DD-RSH-CAM predicts that CsMnCl3 (space group Pm-3m) has a net magnetic moment of 0.00 μB per atom.
v2-sregTM gives UNCl (uranium nitride chloride) (space group P4/nmm) (uniaxially strained by +3% along [001]) a net magnetic moment of 0.67 μB per atom.
rev-vdW-DF2 predicts that VPt$_{2}$Te$_{6}$ (space group P$\bar{3}$m1) has a net magnetic moment of 0.18 μB per atom.
r2SCAN meta-GGA predicts that TaCrNb2C4 (space group C2/m) has a net magnetic moment of 0.23 μB per atom.
r2SCAN meta-GGA predicts that Ni2In-type MnNiSi (P = 6 GPa) has a net magnetic moment of 1.06 μB per atom. As measured, MnNiSi (Pnma) at ambient pressure has a saturation moment per atom of 0.773 μB (300 K, at 20 kOe).
DFT (PBEsol) gives high-temperature trivanadium pentoxide a net magnetic moment of 0.62 μB per atom.
r2SCAN meta-GGA gives Sc2MnRuCo4C2 (space group I4/mmm) a net magnetic moment of 0.53 μB per atom.
PBEsol+SOC predicts that La6GdSe8 (space group Fm-3m) has a net magnetic moment of 0.45 μB per atom.
r2SCAN meta-GGA predicts that Eu$_{2}$Rh$_{2}$Al$_{8}$SiGe$_{3}$ (space group I4mm) has a net magnetic moment of 0.86 μB per atom.
BLYP gives Mn$_{6}$FeGaO$_{2}$ (space group Fm$\bar{3}$m) a net magnetic moment of 2.17 μB per atom.
r2SCAN meta-GGA predicts that FeTi2Si2 (space group P4/mbm) (+0.5% biaxial strain in the (100) plane) has a net magnetic moment of 0.38 μB per atom.
r2SCAN meta-GGA predicts that CuCr2SnO6 (space group R3) has a net magnetic moment of 0.50 μB per atom.